Computed values

We ran DFT-PBEsol on V2FeRu (Pmma) (superlattice, 4/4 stacking) and found that its energy of formation is -0.19 eV/atom.
When Mg2Ag3Hg (P-3m1) is calculated with DFT-r2SCAN, the energy of formation is -0.13 eV/atom.